Relaxed structures from a DFT study of the reaction O-H* + SnEt4 → O-SnEt3* + C2H6 (first ligand exchange) on α-cristobalite SiO2(101) with 4.9 single silanols per nm²

They can include metastable forms, forms that only their symmetry keeps from distorting, and reference structures, such as a clean host or a free molecule. Many lattices were held, and may come from another functional. Learned potentials proposed many of the starting structures, and made any amorphous part.

A slab (6 C, 30 H, 64 O, 32 Si and 1 Sn atoms), relaxed in r2SCAN+rVV10 with the first 40 atoms held:
133
Lattice="12.8567 0 0 -2.0524 12.6918 0 0 0 27.5" pbc="T T F"
H 7.08 2.814 6
H 3.353 5.987 6
H -0.375 9.16 6
H 8.755 12.333 6
H 1.73 0.184 6.474
H 10.859 3.357 6.474
H 7.132 6.53 6.474
H 3.405 9.703 6.474
O 5.86 1.102 7.332
O 2.133 4.275 7.332
O 11.262 7.448 7.332
O 7.535 10.621 7.332
Si 6.589 2.542 7.355
Si 2.862 5.715 7.355
Si -0.866 8.888 7.355
Si 8.264 12.061 7.355
Si 2.254 0.295 7.843
O 9.267 0.518 7.773
Si 11.383 3.467 7.843
O 5.539 3.691 7.773
Si 7.656 6.64 7.843
O 1.812 6.864 7.773
Si 3.929 9.813 7.843
O 10.941 10.037 7.773
O 0 2.816 7.898
O 9.129 5.989 7.898
O 5.402 9.162 7.898
O 1.675 12.335 7.898
Si 5.232 0.017 8.345
O 2.383 1.84 8.29
Si 1.505 3.19 8.345
O 11.512 5.013 8.29
Si 10.634 6.363 8.345
O 7.785 8.186 8.29
Si 6.907 9.536 8.345
O 4.058 11.358 8.29
O 7.806 2.577 8.414
O 4.078 5.75 8.414
O 0.351 8.923 8.414
O 9.481 12.096 8.414
Si 9.107 1.72 8.855
O 10.408 2.677 8.865
Si 5.379 4.894 8.853
O 6.681 5.85 8.864
Si 1.651 8.063 8.852
O 2.952 9.021 8.866
Si 10.781 11.238 8.855
O -0.774 12.194 8.866
O 5.219 0.651 9.83
O 1.518 3.853 9.808
O 10.654 7.01 9.822
O 6.923 10.181 9.823
O 1.462 7.462 10.341
O 8.928 1.155 10.361
O 5.201 4.327 10.356
O 10.589 10.668 10.357
O 0.051 2.192 11.22
Si 0.832 3.615 11.241
O 9.153 5.378 11.229
O 5.411 8.563 11.239
Si 4.541 0.464 11.284
Si 9.96 6.784 11.254
Si 6.227 9.963 11.256
O 1.692 11.744 11.31
O -0.204 4.82 11.55
O 3.553 1.701 11.596
O 8.954 8.007 11.571
O 5.233 11.194 11.573
Si 9.38 1.39 11.902
Si 5.643 4.57 11.896
Si 1.908 7.704 11.879
Si 11.04 10.892 11.899
O 10.852 0.801 12.192
O 7.109 3.962 12.197
O 5.77 6.144 12.244
O 3.379 7.106 12.173
O 2.021 9.278 12.198
O -0.356 10.274 12.18
O 9.482 2.962 12.262
O -1.698 12.462 12.258
O 5.728 0.481 12.39
Si 12.411 1.165 12.381
O 1.986 3.669 12.363
Si 8.661 4.344 12.385
O 11.108 6.791 12.397
Si 4.923 7.511 12.38
O 7.378 9.967 12.396
Si 1.196 10.652 12.407
Si -0.42 5.921 12.72
Si 8.709 9.11 12.735
Si 4.993 12.303 12.733
O 8.316 0.609 12.843
Si 3.301 2.802 12.773
O 4.578 3.814 12.844
O 0.845 6.924 12.824
O 9.966 10.121 12.839
O -0.159 1.869 13.827
O 8.931 5.043 13.837
O 5.169 8.192 13.844
O 1.432 11.22 13.909
H 0.767 1.825 14.123
H 9.853 5.017 14.137
O -0.755 5.158 14.125
O 8.361 8.356 14.139
O 4.651 11.555 14.144
O 2.985 2.109 14.173
H -0.425 4.254 14.219
H 6.089 8.172 14.152
H 2.354 11.361 14.167
H 8.72 7.468 14.264
H 4.976 10.652 14.254
H 6.116 2.128 14.375
H 2.375 4.819 14.91
H 4.037 5.336 15.15
H -0.395 12.632 15.304
C 6.064 2.123 15.467
H 6.434 4.261 15.679
C 3.101 5.119 15.671
H 6.479 1.169 15.805
H 7.881 3.272 15.785
Sn 3.96 2.148 15.955
C 6.821 3.31 16.054
H 2.742 6.059 16.105
C 1.659 0.159 16.374
H 1.005 1.021 16.546
C 3.278 4.046 16.745
H 1.671 12.24 16.659
C 3.08 0.406 16.874
H -0.847 11.995 16.883
H 6.762 3.339 17.147
H 2.338 3.861 17.275
H 4.005 4.364 17.499
H 3.102 0.56 17.958

A slab (6 C, 30 H, 64 O, 32 Si and 1 Sn atoms), relaxed in r2SCAN+rVV10 with the first 40 atoms held:
133
Lattice="12.8567 0 0 -2.0524 12.6918 0 0 0 27.5" pbc="T T F"
H 7.08 2.814 6
H 3.353 5.987 6
H -0.375 9.16 6
H 8.755 12.333 6
H 1.73 0.184 6.474
H 10.859 3.357 6.474
H 7.132 6.53 6.474
H 3.405 9.703 6.474
O 5.86 1.102 7.332
O 2.133 4.275 7.332
O 11.262 7.448 7.332
O 7.535 10.621 7.332
Si 6.589 2.542 7.355
Si 2.862 5.715 7.355
Si -0.866 8.888 7.355
Si 8.264 12.061 7.355
Si 2.254 0.295 7.843
O 9.267 0.518 7.773
Si 11.383 3.467 7.843
O 5.539 3.691 7.773
Si 7.656 6.64 7.843
O 1.812 6.864 7.773
Si 3.929 9.813 7.843
O 10.941 10.037 7.773
O 0 2.816 7.898
O 9.129 5.989 7.898
O 5.402 9.162 7.898
O 1.675 12.335 7.898
Si 5.232 0.017 8.345
O 2.383 1.84 8.29
Si 1.505 3.19 8.345
O 11.512 5.013 8.29
Si 10.634 6.363 8.345
O 7.785 8.186 8.29
Si 6.907 9.536 8.345
O 4.058 11.358 8.29
O 7.806 2.577 8.414
O 4.078 5.75 8.414
O 0.351 8.923 8.414
O 9.481 12.096 8.414
Si 10.774 11.238 8.847
Si 9.107 1.72 8.854
O 10.409 2.676 8.864
Si 5.377 4.892 8.856
O 6.682 5.846 8.866
Si 1.651 8.069 8.859
O 2.958 9.018 8.866
O -0.772 12.186 8.869
O 5.274 0.612 9.842
O 1.539 3.83 9.825
O 10.672 7.001 9.825
O 6.931 10.172 9.827
O 10.501 10.668 10.332
O 8.926 1.156 10.357
O 5.18 4.325 10.359
O 1.45 7.536 10.373
O 0.127 2.093 11.194
O 9.208 5.309 11.203
O 5.495 8.486 11.233
Si 4.626 0.351 11.295
Si 0.877 3.53 11.259
Si 9.997 6.724 11.256
Si 6.273 9.911 11.272
O 1.788 11.629 11.299
O 3.603 1.571 11.588
O -0.177 4.702 11.612
O 8.97 7.919 11.601
O 5.255 11.109 11.628
Si 11.04 10.825 11.846
Si 9.402 1.359 11.894
Si 5.648 4.515 11.9
Si 1.907 7.706 11.92
O -0.35 10.18 11.951
O 10.88 0.755 12.131
O 7.13 3.921 12.131
O 3.394 7.118 12.131
O 9.513 2.923 12.291
O 5.749 6.077 12.305
O -1.682 12.378 12.285
O 5.78 0.385 12.428
Si 12.436 1.092 12.355
O 2.033 3.546 12.391
Si 8.676 4.3 12.364
O 11.154 6.722 12.389
Si 4.942 7.474 12.378
O 1.97 9.24 12.423
O 7.44 9.912 12.394
Si 1.138 10.641 12.42
Si 3.359 2.68 12.741
Si -0.39 5.842 12.745
O 8.361 0.573 12.838
O 4.61 3.703 12.842
O 0.891 6.821 12.822
Si 8.75 9.037 12.752
O 10.028 10.03 12.834
Si 5.064 12.23 12.793
O -0.171 1.822 13.798
O 8.897 5.036 13.808
O 5.147 8.188 13.833
O 1.147 11.389 13.837
H 0.747 1.8 14.108
O 3.026 1.907 14.141
H 3.288 0.972 14.157
H 9.797 4.976 14.162
O -0.733 5.127 14.171
H 8.68 7.37 14.237
H 6.052 8.196 14.176
O 8.435 8.303 14.173
O 4.922 11.523 14.242
H -0.438 4.212 14.273
H -0.89 8.856 14.308
H 4.812 10.565 14.251
H 10.448 11.762 14.851
H 0.526 8.091 15.012
C -0.315 8.754 15.233
H 3.288 9.031 15.48
Sn 0.543 10.689 15.667
H 1.566 0.458 15.883
C 10.559 11.931 15.924
H 11.335 7.173 16.098
H 11.962 0.081 16.185
H 3.02 11.443 16.291
C -0.847 12.209 16.313
C -1.179 8.181 16.354
H 10.169 11.045 16.43
H 10.79 8.791 16.537
C 3.142 9.286 16.534
C 2.428 10.623 16.709
H 2.581 8.462 16.985
H 4.133 9.3 17.001
H -0.632 8.1 17.299
H -0.74 12.311 17.398
H 2.254 10.852 17.764

A slab (6 C, 30 H, 64 O, 32 Si and 1 Sn atoms), relaxed in r2SCAN+rVV10 with the first 40 atoms held:
133
Lattice="12.8567 0 0 -2.0524 12.6918 0 0 0 27.5" pbc="T T F"
H 7.08 2.814 6
H 3.353 5.987 6
H -0.375 9.16 6
H 8.755 12.333 6
H 1.73 0.184 6.474
H 10.859 3.357 6.474
H 7.132 6.53 6.474
H 3.405 9.703 6.474
O 5.86 1.102 7.332
O 2.133 4.275 7.332
O 11.262 7.448 7.332
O 7.535 10.621 7.332
Si 6.589 2.542 7.355
Si 2.862 5.715 7.355
Si -0.866 8.888 7.355
Si 8.264 12.061 7.355
Si 2.254 0.295 7.843
O 9.267 0.518 7.773
Si 11.383 3.467 7.843
O 5.539 3.691 7.773
Si 7.656 6.64 7.843
O 1.812 6.864 7.773
Si 3.929 9.813 7.843
O 10.941 10.037 7.773
O 0 2.816 7.898
O 9.129 5.989 7.898
O 5.402 9.162 7.898
O 1.675 12.335 7.898
Si 5.232 0.017 8.345
O 2.383 1.84 8.29
Si 1.505 3.19 8.345
O 11.512 5.013 8.29
Si 10.634 6.363 8.345
O 7.785 8.186 8.29
Si 6.907 9.536 8.345
O 4.058 11.358 8.29
O 7.806 2.577 8.414
O 4.078 5.75 8.414
O 0.351 8.923 8.414
O 9.481 12.096 8.414
Si 9.108 1.72 8.856
O 10.408 2.678 8.865
Si 5.38 4.894 8.852
O 6.681 5.851 8.864
Si 1.651 8.063 8.852
O 2.953 9.021 8.866
Si 10.78 11.237 8.854
O -0.774 12.192 8.866
O 5.22 0.647 9.833
O 1.518 3.849 9.811
O 10.657 7.014 9.82
O 6.924 10.181 9.822
O 1.463 7.464 10.342
O 10.577 10.656 10.349
O 8.935 1.155 10.363
O 5.203 4.329 10.355
O 0.056 2.188 11.231
Si 0.837 3.611 11.247
O 9.166 5.37 11.218
O 5.413 8.561 11.236
Si 4.545 0.459 11.289
Si 9.964 6.782 11.25
Si 6.23 9.961 11.256
O 1.695 11.74 11.316
O 3.559 1.696 11.603
O -0.197 4.816 11.559
O 8.95 7.996 11.571
O 5.234 11.191 11.576
Si 9.387 1.387 11.905
Si 5.65 4.573 11.892
Si 1.913 7.704 11.88
Si 11.039 10.877 11.887
O -0.356 10.251 12.147
O 10.859 0.798 12.2
O 7.117 3.965 12.19
O 5.778 6.146 12.245
O 3.383 7.103 12.17
O 2.029 9.277 12.205
O -1.694 12.446 12.241
O 9.488 2.959 12.267
O 5.732 0.474 12.395
Si 12.421 1.151 12.385
O 1.992 3.662 12.369
Si 8.67 4.343 12.379
O 11.113 6.793 12.392
Si 4.926 7.511 12.378
O 7.38 9.962 12.395
Si 1.186 10.643 12.403
Si -0.417 5.924 12.722
Si 8.709 9.101 12.734
Si 4.999 12.298 12.738
O 8.321 0.606 12.843
Si 3.312 2.802 12.777
O 4.585 3.818 12.84
O 0.85 6.925 12.825
O 9.97 10.108 12.835
O -0.134 1.832 13.838
O 8.94 5.055 13.825
O 5.171 8.195 13.842
O 1.381 11.208 13.911
H 0.799 1.809 14.113
H 9.861 5.025 14.13
O -0.76 5.173 14.131
O 8.361 8.348 14.138
O 3.014 2.12 14.188
H -0.407 4.282 14.249
H 6.089 8.173 14.153
H 4.979 10.64 14.248
H 2.292 11.352 14.198
O 4.67 11.549 14.15
H 6.199 2.214 14.294
H 8.716 7.459 14.262
H 2.54 4.874 14.891
H 4.197 5.386 15.175
C 6.159 2.162 15.385
H 6.571 1.192 15.679
H 7.995 3.275 15.734
H 6.559 4.286 15.683
C 3.249 5.163 15.673
Sn 4.069 2.182 15.928
C 6.938 3.314 16.013
H 2.882 6.097 16.111
H 0.629 12.621 16.118
H 3.044 11.844 16.39
C 3.402 4.075 16.736
C 3.348 0.377 16.861
H 6.889 3.298 17.107
C 2.413 12.103 17.245
H 2.453 3.892 17.251
H 4.123 4.376 17.503
H 2.008 11.169 17.647
H 2.739 0.647 17.728
H 3.076 12.525 18.008

A slab (6 C, 30 H, 64 O, 32 Si and 1 Sn atoms), relaxed in r2SCAN+rVV10 with the first 40 atoms held:
133
Lattice="12.8567 0 0 -2.0524 12.6918 0 0 0 27.5" pbc="T T F"
H 7.08 2.814 6
H 3.353 5.987 6
H -0.375 9.16 6
H 8.755 12.333 6
H 1.73 0.184 6.474
H 10.859 3.357 6.474
H 7.132 6.53 6.474
H 3.405 9.703 6.474
O 5.86 1.102 7.332
O 2.133 4.275 7.332
O 11.262 7.448 7.332
O 7.535 10.621 7.332
Si 6.589 2.542 7.355
Si 2.862 5.715 7.355
Si -0.866 8.888 7.355
Si 8.264 12.061 7.355
Si 2.254 0.294 7.843
O 9.266 0.518 7.774
Si 11.383 3.467 7.843
O 5.539 3.691 7.774
Si 7.656 6.64 7.843
O 1.812 6.864 7.774
Si 3.929 9.813 7.843
O 10.942 10.037 7.774
O 0 2.816 7.898
O 9.129 5.989 7.898
O 5.402 9.162 7.898
O 1.675 12.335 7.898
Si 5.232 0.017 8.345
O 2.383 1.84 8.29
Si 1.505 3.19 8.345
O 11.512 5.013 8.29
Si 10.634 6.363 8.345
O 7.785 8.186 8.29
Si 6.907 9.536 8.345
O 4.058 11.358 8.29
O 7.806 2.577 8.414
O 4.078 5.75 8.414
O 0.351 8.923 8.414
O 9.48 12.096 8.414
Si 9.107 1.719 8.856
O 10.408 2.676 8.866
Si 5.379 4.894 8.851
O 6.681 5.85 8.865
Si 1.651 8.064 8.852
O 2.953 9.022 8.866
Si 10.78 11.238 8.854
O -0.774 12.193 8.867
O 5.216 0.651 9.832
O 1.527 3.842 9.816
O 10.658 7.005 9.825
O 6.93 10.182 9.822
O 1.465 7.466 10.342
O 8.927 1.153 10.361
O 5.196 4.327 10.351
O 10.577 10.664 10.352
O 0.069 2.177 11.232
O 9.179 5.357 11.239
O 5.42 8.556 11.23
Si 4.557 0.455 11.294
Si 0.851 3.599 11.254
Si 9.974 6.769 11.261
Si 6.237 9.956 11.255
O 1.709 11.734 11.317
O 3.57 1.685 11.634
O -0.183 4.804 11.568
O 8.961 7.984 11.583
O 5.238 11.18 11.578
Si 9.389 1.373 11.9
Si 5.655 4.574 11.884
Si 1.921 7.702 11.88
Si 11.047 10.873 11.89
O -0.348 10.243 12.137
O 10.864 0.781 12.173
O 7.117 3.951 12.166
O 5.795 6.147 12.232
O 3.392 7.096 12.164
O 2.037 9.273 12.212
O 9.491 2.942 12.275
O -1.683 12.44 12.261
O 5.749 0.469 12.39
Si 12.421 1.141 12.38
O 1.999 3.643 12.384
Si 8.666 4.323 12.385
O 11.124 6.779 12.401
Si 4.935 7.505 12.372
O 7.389 9.954 12.393
Si 1.193 10.639 12.403
Si -0.403 5.914 12.729
Si 8.717 9.096 12.738
Si 5.008 12.285 12.742
O 8.337 0.584 12.844
Si 3.333 2.801 12.798
O 4.586 3.84 12.841
O 0.86 6.921 12.824
O 9.98 10.101 12.837
O -0.165 1.83 13.838
O 8.908 5.015 13.846
O 5.178 8.185 13.838
O 1.37 11.209 13.91
H 0.752 1.764 14.149
O -0.729 5.163 14.142
H 6.098 8.171 14.144
O 8.366 8.354 14.148
O 3.079 2.133 14.222
H 6.283 2.15 14.236
H -0.388 4.265 14.242
H 9.824 4.986 14.162
H 2.269 11.424 14.191
O 4.674 11.544 14.154
H 8.725 7.468 14.28
H 4.968 10.63 14.254
H 2.504 5.243 14.554
H 7.633 2.659 15.243
C 6.6 2.294 15.271
H 1.896 0.004 15.497
H 5.686 4.255 15.481
C 2.538 5.488 15.62
H 6.611 1.313 15.754
H 3.527 5.91 15.823
H 1.801 6.28 15.783
C 5.69 3.285 15.988
Sn 3.629 2.65 16.109
H 1.243 3.877 16.315
C 2.251 4.269 16.496
C 1.846 0.212 16.569
H 1.013 0.9 16.746
H 3.997 0.088 16.874
H 6.024 3.464 17.016
C 3.172 0.778 17.077
H -0.452 11.961 17.067
H 2.298 4.523 17.56
H 3.152 0.945 18.158

A slab (6 C, 30 H, 64 O, 32 Si and 1 Sn atoms), relaxed in r2SCAN+rVV10 with the first 40 atoms held:
133
Lattice="12.8567 0 0 -2.0524 12.6918 0 0 0 27.5" pbc="T T F"
H 7.08 2.814 6
H 3.353 5.987 6
H -0.375 9.16 6
H 8.755 12.333 6
H 1.73 0.184 6.474
H 10.859 3.357 6.474
H 7.132 6.53 6.474
H 3.405 9.703 6.474
O 5.86 1.102 7.332
O 2.133 4.275 7.332
O 11.262 7.448 7.332
O 7.535 10.621 7.332
Si 6.589 2.542 7.355
Si 2.862 5.715 7.355
Si -0.866 8.888 7.355
Si 8.264 12.061 7.355
Si 2.254 0.295 7.843
O 9.267 0.518 7.773
Si 11.383 3.467 7.843
O 5.539 3.691 7.773
Si 7.656 6.64 7.843
O 1.812 6.864 7.773
Si 3.929 9.813 7.843
O 10.941 10.037 7.773
O 0 2.816 7.898
O 9.129 5.989 7.898
O 5.402 9.162 7.898
O 1.675 12.335 7.898
Si 5.232 0.017 8.345
O 2.383 1.84 8.29
Si 1.505 3.19 8.345
O 11.512 5.013 8.29
Si 10.634 6.363 8.345
O 7.785 8.186 8.29
Si 6.907 9.536 8.345
O 4.058 11.358 8.29
O 7.806 2.577 8.414
O 4.078 5.75 8.414
O 0.351 8.923 8.414
O 9.481 12.096 8.414
Si 10.777 11.24 8.846
Si 9.107 1.719 8.852
O 10.408 2.676 8.865
Si 5.377 4.894 8.859
O 6.683 5.845 8.866
Si 1.648 8.067 8.854
O 2.956 9.017 8.868
O -0.772 12.19 8.867
O 5.271 0.629 9.837
O 1.547 3.833 9.823
O 10.639 6.991 9.833
O 6.96 10.155 9.829
O 8.928 1.134 10.345
O 10.545 10.667 10.335
O 5.173 4.351 10.371
O 1.413 7.526 10.36
O 0.106 2.134 11.204
O 5.494 8.489 11.247
Si 4.638 0.362 11.292
Si 0.88 3.556 11.259
O 9.208 5.333 11.289
Si 9.995 6.749 11.292
Si 6.293 9.902 11.27
O 1.776 11.648 11.271
O 3.615 1.57 11.622
O -0.148 4.749 11.607
O 5.269 11.111 11.57
O 8.988 7.958 11.651
Si 11.072 10.859 11.849
Si 9.413 1.34 11.877
Si 5.649 4.529 11.912
Si 1.919 7.674 11.891
O 3.398 7.053 12.03
O -0.323 10.191 11.997
O 10.894 0.737 12.115
O 7.121 3.903 12.118
O -1.623 12.42 12.243
Si 12.443 1.103 12.349
O 9.509 2.904 12.263
O 5.794 0.354 12.417
O 2.035 3.553 12.393
Si 8.664 4.276 12.397
O 5.749 6.081 12.361
O 11.18 6.753 12.393
Si 4.922 7.468 12.375
O 2.031 9.224 12.368
O 7.438 9.908 12.412
Si 1.192 10.606 12.36
O 8.38 0.542 12.827
Si 3.359 2.696 12.756
Si -0.376 5.869 12.757
Si 8.788 9.095 12.795
O 10.04 10.116 12.839
Si 5.082 12.187 12.774
O 4.612 3.712 12.854
O 0.903 6.858 12.851
O -0.187 1.8 13.81
O 5.101 8.141 13.846
O 1.308 11.372 13.802
O 8.81 4.902 13.889
H 4.987 9.101 13.926
H 0.726 1.779 14.134
H 3.332 1.043 14.249
O 3.018 1.954 14.172
O -0.708 5.139 14.174
H 9.707 5.086 14.2
O 4.94 11.393 14.153
H 6.336 1.912 14.334
H -0.445 4.214 14.26
O 8.681 8.464 14.281
H 7.981 7.82 14.433
H 1.44 10.823 14.581
H 3.112 9.861 15.28
C 6.492 2.192 15.379
H 6.688 3.269 15.388
H 8.583 1.602 15.467
H 7.702 10.867 15.583
H 5.548 2.026 15.907
C 7.65 1.423 16.009
H 6.289 8.836 16.132
Sn 5.332 11.971 16.061
C 3.091 9.88 16.374
C 7.103 10.826 16.498
H 3.781 9.099 16.702
H 2.089 9.578 16.703
H 2.72 12.006 16.685
C 6.834 9.381 16.907
C 3.479 11.253 16.923
H 7.818 1.74 17.044
H 7.772 8.844 17.08
H 7.667 11.36 17.27
H 6.244 9.32 17.827
H 3.567 11.232 18.013
